Simulation summary

Crystal & Case & Method & Remark & Segregation energy from the same defect in bulk TiSi2 (negative if bound) [eV] \\
\hline
diffusion of the pair of substitutional P and a vacancy on Si sites along the coincidence interface of C54 TiSi2(001) with Si-terminated 3C-SiC(111) & matched at 3:7 surface cells, rotated by 10.7°, SiC strained by 1.6% and 1%, with a the shortest axis and c the longest & RPBE & the same calculation in r2SCAN missed its lab check; an idealized interface & -1.97 \\